Simulation summary

crystal & symmetry & case & theory & remark & result \\
\hline
aqueous Si(OH)$_3$-NHSi(CH$_3$)$_3$ + HF$_2$⁻ reaction (Si–N cleavage, SiCN cluster model) & - & 3 further explicit waters, etchant at 1 mol/L, associative path & PBE0-D3(BJ)/SMD//B3LYP-D4 & this method missed its lab check & Gibbs free energy of the reactant complex relative to the separated reactants at 25 °C 10.9 kJ mol⁻¹; relative Gibbs energy of TS1 (Si-F formation, 25 °C, separated reactants taken as zero) 49.2 kJ mol⁻¹; ΔG of the adduct intermediate with respect to the separate reactants at 25 °C 2.2 kJ mol⁻¹; ΔG of TS2 vs. separated reactants (Si–N cleavage, 25 °C) 10.1 kJ mol⁻¹; relative Gibbs energy of the post-reaction complex (25 °C, separated reactants as zero) -28.8 kJ mol⁻¹ \\
TiSi$_2$ (titanium disilicide) & Cmcm & 0.2 at.% excess Ti & RPBE + dilute-defect thermodynamics & the same calculation in r2SCAN missed its lab check on diffusion in compounds; a lower path may exist & effective diffusion activation energy, Ti vacancy mechanism, c direction, 300 °C, including vacancy formation and migration 6.14 eV; Q$_{2V}$,eff (∥ c, 300 °C), E$_f$,2V + E$_m$,2V 4.55 eV; E$_a$,eff for Ti_i-mediated diffusion along [001] at 300 °C (formation + migration) 5.06 eV \\
barium–iridium neutral-atom pair in isolation & - & lowest electronic state found, relative to the separate atoms & scalar-relativistic LDA & not checked against measurements & two-body interaction energy at 0.9 Å separation 523.6 eV; two-body interaction energy at 1 Å separation 323.7 eV; two-body interaction energy at 1.1 Å separation 200.0 eV \\
amorphous SiO2 with 4.1 OH per nm² & - & reaction C2H3O2* + H* → AcOH at a full inhibitor layer of acetic acid (bound by AcOH + OH* → C2H3O2* + H2O; 3.4 per nm²), 1.45 nm² cell & transition-state theory on HSE06-D3(BJ)//r²SCAN+rVV10 & r2SCAN+rVV10 missed its lab check on layers' densities and losses; one patch of a glass that a learned potential made; the loss may only thin the layer; the slab has a lower form & log10 of the net turnover frequency in s⁻¹ at 150 °C, neglecting competing reactions -4.5; log10 of the net turnover frequency in s⁻¹ at 250 °C, neglecting competing reactions -1.2; log10 of the net turnover frequency in s⁻¹ at 350 °C, neglecting competing reactions 1.1; log10 of the net turnover frequency in s⁻¹ at 450 °C, neglecting competing reactions 2.8 \\
polar Pca2₁ Hf$_{0.5}$Zr$_{0.5}$O$_2$ with cation-site fractions of 6.25% Y and 6.25% Ta & - & (001) film at +2% biaxial strain, one quasi-random Hf14Zr14Y2Ta2O64 cell, single domain, axis 1 the long one and 3 along the polarization as counted from fluorite & r²SCAN+rVV10 & not checked against measurements & stiffness coefficient C44 84 GPa; stiffness coefficient C55 69 GPa; stiffness coefficient C66 104 GPa \\
an isolated pair of neutral La and Lu atoms & - & lowest electronic state found, spin-unrestricted & scalar-relativistic r²SCAN & - & S² expectation value at an internuclear distance of 2.6 Å 6.17 \\
ZnInGaO4 & R3m & W on In's site, ordered model, charge +3, no free-carrier scattering, 1e20 defects/cm³, averaged over directions & r²SCAN + T-matrix and Boltzmann transport & this method missed its lab check on dopants that give free carriers; the defect's scattering is probably a little low; the change in the bonds probably reaches beyond the atoms calculated; the real, disordered material conducts heat much less well & k$_L$ (T = 300 K, boundary scattering length 20 nm) 4.38 W/(m K); k$_L$ (T = 300 K, boundary scattering length 100 nm) 6.75 W/(m K); k$_L$ (T = 300 K, boundary scattering length 1000 nm) 10.8 W/(m K) \\
MgO & Fm-3m & B on O's site, charge +3, B relaxed off the site, like an interstitial beside a vacancy, no free-carrier scattering & HSE06 (partly with r²SCAN force constants) + T-matrix and Boltzmann transport & the same calculation in r2SCAN missed its lab check on dopants that give free carriers; the defect's scattering is probably a little low & n$_{defect}$ for a 10% reduction in κ$_L$ at 300 K 1.6e+19 cm⁻³; n$_{defect}$ for a 50% reduction in κ$_L$ at 300 K 2.1e+20 cm⁻³ \\
the gas-phase reaction [Sr(acac)2]2 → 2 Sr(acac)2 & - & acac: acetylacetonato & ωB97M(2)//PBE0-D3(BJ) & not checked against measurements & reaction enthalpy for dissociation at 298 K 180.2 kJ mol⁻¹ \\
zinc-blende InP & F-43m & Re on In's site & DD-RSH-CAM & - & lowest stable charge state q 0.00 e \\
amorphous Si$_3$N$_4$ with 4.3×10¹⁴ cm⁻² NH$_2$ and 4.3×10¹⁴ cm⁻² NH & - & reaction N-H* + MoCl5 → N-MoCl4* + HCl at a full inhibitor layer of benzoic acid (bound by PhCOOH + NH2* → C7H5O2* + NH3; 4.3 per nm²), 1.16 nm² cell & HSE06-D3(BJ)//r²SCAN+rVV10 & not checked against measurements; a higher saddle may lie on the way; an unconfirmed saddle; its edge-sharing tetrahedra may be unusually reactive; one patch of a glass that a learned potential made; the slab has a lower form & energy of the transition state with respect to the separated reactants 1.57 eV; transition-state destabilization by the inhibitor (positive if raised), inhibited minus uninhibited surface at their respective best sites 2.84 eV \\
niobium–osmium neutral-atom pair in isolation & - & lowest electronic state found, head-on collision, by centre-of-mass energy & scalar-relativistic CCSD(T) & not checked against measurements & internuclear separation at closest approach for E = 300 eV 0.943 Å; internuclear separation at closest approach for E = 1000 eV 0.714 Å; internuclear separation at closest approach for E = 3000 eV 0.525 Å \\